| Compound | Symmetry | Theory | Remark | ΔH_mix relative to Mg2Pd3Si (R-3m) and Cd2Pd3Si (R-3m) [meV/atom] |
|---|---|---|---|---|
| rhombohedral ordered Mg1.5Cd0.5Pd3Si | R3m | r²SCAN | doubtful: the cell and its end members may not have kept one structure | -3.919 |
| MgCd3Pd6Si2 | R3m | BEEF-vdW | doubtful: the cell and its end members may not have kept one structure | -4.458 |
| rhombohedral Pd3CdMgSi | R3m | PET-MAD-S 1.6 (machine-learned potential) | doubtful: the cell and its end members may not have kept one structure | -11.79 |